[GFN1-xTB (tight binding)] open-framework elemental silicon (Si24): energy relative to the I-43m structure = 4.42 meV/atom
[PBEsol] monoclinic Mg2CdCaSe4 [Cm, #8]: electron effective mass = 0.19 electron masses